Computed values

Task: estimate the RPBE result for Ti substituting for Mo at the coincidence interface of tetragonal MoSi2(110) with Ta-terminated WC-type TaN(0001) (one solute atom per 0.71 nm², matched at 4:9 surface cells, rotated by 0.1°, TaN strained by 2.8% and 2.5%) (remark: the same calculation in r2SCAN missed its lab check; an idealized interface, with no sites tried inside the TaN; the conductor would break within itself first).
Answer: Rice-Wang change in the work of separation per solute atom (negative if embrittling) (solute on the TaN fracture surface) 1.35 eV